First-principles data

According to GFN1-xTB (tight binding), In6As3SbP2 (P31m) (-1% uniaxial strain along [0001]) has an energy relative to the unstrained structure of 0.673 meV per atom and a uniaxial stress (tension positive) of -0.733 GPa.
According to DFT-r2SCAN, L10 NiFe (P4/mmm, tetragonal) (+2% biaxial strain in (001), no Poisson relaxation) has a density of states within about 0.2 eV of the Fermi energy of 0.626 states/eV per atom, a mean Fermi speed of 4.925 10⁵ m/s, a spin polarization ratio near the Fermi energy of -54.46 % and a largest single-site spin moment (m_max) of 2.917 Bohr magnetons. When unstrained Fe0.5Ni0.5 (alloy, Fm-3m) is measured, the ordered moment is 2.6 μB (for Fe, neutron diffraction and magnetometry).
At the MACE-MPA-0 (machine-learned potential) level, Na2Li2OTe (R-3m) shows an enthalpy of formation of -1.0 eV atom⁻¹.
According to GFN1-xTB (tight binding), ZrGeSi4N8 (I-4) has an elastic tensor component C33 of 199.2 GPa, an elastic tensor component C44 of 76.20 GPa, a polycrystalline Poisson's ratio ν (Hill average) of 0.368, a vL (polycrystal) of 7.753 km/s, a transverse sound velocity vt of the polycrystalline aggregate of 3.544 km/s and a θD from elastic constants of 531.2 K.
According to DFT-PBEsol, PbGe (F-43m, cubic) has a mean atomic volume of 31 Å³/atom.
At the DFT-PBE level, InBaF3 (Pm-3m) (on the lattice of LiBaF3) shows an avg. NN distance rNN of 2.182 Å and an average In-site bond length (6 nearest neighbors) of 2.015 Å.
According to PBE+U, RbCoInF6 (Imma) has a mean atomic volume of 18 Å³/atom.
At the DFT-PBE level, NiRu2CoSi4 (Pm, monoclinic) shows a mean atomic volume of 13 Å³/atom.